Calculated properties

Compound & Symmetry & System & Theory & Remark & Result \\
\hline
Y4AgHg2In & R-3m & (11-20) surface, 12.9 Å film & r²SCAN+rVV10 & - & D(E) averaged from about 0.2 eV below to about 0.2 eV above EF 0.814 states/eV per atom \\
Fe2PCl & P4mm & sheet, 2 layers & rev-vdW-DF2 & - & D(E) averaged from about 0.2 eV below to about 0.2 eV above EF 0.676 states/eV per atom; spin polarisation near the Fermi level -21.46 %; largest on-site spin moment 2.147 μ_B \\
ZrTi2N3 & P-3m1 & (10-10) surface, 10.6 Å film & PBE & - & D(E) averaged from about 0.2 eV below to about 0.2 eV above EF 0.472 states/eV per atom \\
CHf2N(010) & Pmmn, No. 59 & 9.2-Å-thick slab & PBE & - & D(E) averaged from about 0.2 eV below to about 0.2 eV above EF 0.122 states/eV per atom \\
hexagonal PbPt(10-10) & - & 3.8-Å-thick slab & PBE & - & D(E) averaged from about 0.2 eV below to about 0.2 eV above EF 0.669 states/eV per atom \\
AgAlCuNi(110) & P4mm, No. 99 & 6.2-Å-thick slab & PBE & doubtful & D(E) averaged from about 0.2 eV below to about 0.2 eV above EF 0.493 states/eV per atom \\
RhTaTe4 & Pmn21, No. 31 & sheet, N = 2 layers & r²SCAN+D3(BJ) & doubtful & D(E) averaged from about 0.2 eV below to about 0.2 eV above EF 0.121 states/eV per atom \\
fcc cobalt metal(111) & - & 4.1-Å-thick slab & PW91 & - & D(E) averaged from about 0.2 eV below to about 0.2 eV above EF 0.807 states/eV per atom; spin polarisation near the Fermi level -60.01 %; largest on-site spin moment 1.750 μ_B \\
PdPb2 & I4/mcm & (101) surface, 4.5 Å film & PBEsol & doubtful & D(E) averaged from about 0.2 eV below to about 0.2 eV above EF 0.483 states/eV per atom \\
HfSeTe & P3m1, No. 156 & sheet, N = 4 layers & MS2 & - & D(E) averaged from about 0.2 eV below to about 0.2 eV above EF 0.203 states/eV per atom \\
CoGeRuSi(100) & P21, No. 4 & 13.9-Å-thick slab & PBEsol & - & D(E) averaged from about 0.2 eV below to about 0.2 eV above EF 0.555 states/eV per atom; spin polarisation near the Fermi level -11.49 %; largest on-site spin moment 0.608 μ_B \\
MoN2Ta & - & (10-10) film, roughly 8 Å in thickness, outermost N sites occupied by As & PBEsol & - & D(E) averaged from about 0.2 eV below to about 0.2 eV above EF 0.565 states/eV per atom \\
GST-124(10-11) & R-3m, No. 166 & 3.7-Å-thick slab & PBEsol & - & D(E) averaged from about 0.2 eV below to about 0.2 eV above EF 0.507 states/eV per atom \\
Au5CuSn6 & P-3m1 & (10-10) surface, 7.6 Å film & optB88-vdW & doubtful & D(E) averaged from about 0.2 eV below to about 0.2 eV above EF 0.591 states/eV per atom \\
AuCu3Sn4 & P-3m1 & (10-10) surface, 3.6 Å film & PBEsol & - & D(E) averaged from about 0.2 eV below to about 0.2 eV above EF 0.441 states/eV per atom \\
NiPtSi2(010) & Pmn21, No. 31 & 10.8-Å-thick slab & LDA & - & D(E) averaged from about 0.2 eV below to about 0.2 eV above EF 0.332 states/eV per atom \\